DFT results

solid W(iPr-amd)(C5Me5)(CO)2, molecular crystal, space group P212121, 4 formula units per primitive cell | PBE0-D4//rev-vdW-DF2 (remark: the same calculation in rev-vdW-DF2 missed its lab check on differences between like compounds) | electronic energy change on sublimation (no vibrational terms): 117.4 kJ/mol | heat of sublimation at 298 K (approximated as static energy − 2RT): 112.5 kJ/mol | static sublimation energy (D4 dispersion term only): 126.8 kJ/mol
amorphous 5:1:3 indium-gallium-zinc oxide, Zn atom (neighbours O at 1.98, 1.99 and 1.99 Å; H at 1.63 Å; nearest metal Zn at 2.86 Å; 1.63 Å from the defect) at interstitial H (charge -1; as H on metal; nearest metals Zn at 1.6 Å, Zn at 1.7 Å, Zn at 2.9 Å, In at 2.9 Å and Ga at 3.0 Å) | LAK ΔSCF on r²SCAN geometries (remark: not checked against measurements; a learned potential made the glass; usually not the lowest form at this charge; without the cell's charged background, about 0.2 eV higher per unit of positive charge) | Zn 2p binding energy relative to the average for zinc in the defect-free film: -0.15 eV